## Tl$_2$CuNiCl$_6$ (I4/mmm, No. 139)
r2SCAN+U results
occupied Ni 3d band centre relative to the VBM: -3.55 eV
occupation n_3p per Cl atom: 5.5
occupied Cl 3p band centre relative to the VBM: -1.91 eV

## KBaLaBr6 (P-31c)
r2SCAN+rVV10 results
occupied La 4f band centre relative to the VBM: -0.63 eV
occupation n_4p per Br atom: 5.6
occupied Br 4p band centre relative to the VBM: -0.90 eV

## vacancy-ordered double perovskite rubidium hexabromotellurate (Fm$\bar{3}$m, No. 225)
r2SCAN+rVV10 results
occupied Br 4p band centre relative to the VBM: -1.78 eV

## CsZn2PuBr8 (R-3)
r2SCAN+U results
occupied Pu 5f band centre relative to the VBM: -0.62 eV
occupation n_4p per Br atom: 5.5
occupied Br 4p band centre relative to the VBM: -1.68 eV